Formula; Space group; Case; Method; Result; experimental value
perovskite CuKF₃; I4/mcm, No. 140; -; r2SCAN+rVV10; "crystallographic density Dx 4.08 g cm⁻³; energy above the convex hull of competing phases -36 meV/atom; cohesive energy of the solid 3.97 eV/atom"; -
orthorhombic NiTiSi; -; -; r2SCANh; crystallographic density Dx 5.81 g cm⁻³; -
MoFe₄MgO₈; C2/m, No. 12; -; r2SCAN+U; total magnetic moment per atom 0.00 μ_B/atom; -
TaYbO₂N; Pnma, No. 62; -; DFT-r2SCAN; mean atomic volume 12.1 A^3/atom; -
Sr2La2O5; Cmcm; -; DFT-r2SCAN; "crystallographic density Dx 5.62 g cm⁻³; cohesive energy of the solid 6.16 eV/atom"; -
CrNa₂O₄; Cmcm, No. 63; -; DFT-r2SCAN; B0 45 GPa; -
kesterite-type ZnCu₂SiSe₄; -; -; DFT-PBE; total magnetic moment per atom 0.00 μ_B/atom; -
IrOs₈B; P6̄m2, No. 187; -; DFT-PBE; enthalpy of formation -0.03 eV/atom; -
NbRhGe; Pnma; -; DFT-PBE; mean atomic volume 15.7 A^3/atom; -
CaCeNi4Al2; P-6m2; -; DFT-r2SCAN; total magnetic moment per atom 0.00 μ_B/atom; -
Ag₆O₉As₂; I4/mmm, No. 139; -; DFT-r2SCAN; total magnetic moment per atom 0.12 μ_B/atom; -
K₄SeS₂; R3̄m, No. 166; -; DFT-r2SCAN; electronic dielectric constant 3.65; -
K2La2O2Br5; I4/mmm; -; DFT-r2SCAN; total magnetic moment per atom 0.00 μ_B/atom; -
NiCo₃; P6₃/mmc, No. 194; -; DFT-r2SCAN; "maximum local magnetic moment 1.97 μ_B; magnetic polarization J 1.67 T; magnitude of the spin polarisation of the Fermi-level density of states 56 %; E(lowest non-FM order) − E(FM) 137 meV per magnetic atom"; -
FeSmN₂; P3₁21, No. 152; -; DFT-r2SCAN; enthalpy of formation -1.00 eV/atom; -
CoS; R3̄m, No. 166; -; DFT-r2SCAN; calculated energy gap 0.00 eV; -
Tc₂LaKO₆; Pmma, No. 51; element: Tc; PBEsol+U+V; "mean U_LR 4.98 eV; mean linear-response V (metal–ligand) 1.23 eV; fraction of d character at the top of the valence band in PBEsol+U+V 35 %"; -
VAgK₂Se₄; Fddd, No. 70; -; r2SCAN+rVV10; mean atomic volume 42.2 A^3/atom; -
V₄HO₅; C2, No. 5; -; r2SCAN+U; mean atomic volume 10.1 A^3/atom; -
Ba₄OI₆; P6₃mc, No. 186; -; r2SCAN+rVV10; total magnetic moment per atom 0.00 μ_B/atom; -
ZrBrCl; C2/m; -; r2SCAN+rVV10; enthalpy of formation -1.74 eV/atom; -
Rb3Bi2Br9; P-3m1; -; r2SCAN+rVV10; "crystallographic density Dx 4.49 g cm⁻³; energy above the convex hull of competing phases 26 meV/atom; cohesive energy of the solid 2.84 eV/atom"; Rb3Bi2Br9 (phase not stated): density 4.51 g/cm³ (single crystal)
Fe₂Br₃Cl₃; R32, No. 155; -; r2SCAN+U+rVV10; mean atomic volume 23.4 A^3/atom; -
K2TeBr2F4; I4/mmm; -; DFT-r2SCAN; mean atomic volume 25.0 A^3/atom; -